SiH2I2 adsorbed on α-cristobalite SiO2(101) with 4.9 single silanols per nm² (coverage 0.61 per nm², intact) was studied in r²SCAN+rVV10 (remark: this method missed its lab check), where its Ead (negative values indicate attraction to the surface) equals -0.51 eV.